Computed values

At the GGA-PBE level, VRuO<sub>4</sub> (Cmmm, No. 65) ((001) plane strained biaxially by +1%) shows a mean density of states in a window of roughly ±0.2 eV centred on E<sub>F</sub> of 0.598 states/eV per atom, a strain energy of 2.347 meV atom⁻¹ and a mean in-plane normal stress in the tension-positive convention of 4.135 GPa.

According to GGA-PBEsol, PdCo3 (R-3m) (-2.25% biaxial strain in the (0001) plane, other dimensions held) has a mean density of states in a window of roughly ±0.2 eV centred on E<sub>F</sub> of 1.097 states/eV per atom, a ⟨v<sub>F</sub>⟩ of 3.003 10⁵ m/s, a spin polarization near E<sub>F</sub> of -69.75 % and a largest on-site spin moment of 1.728 Bohr magnetons.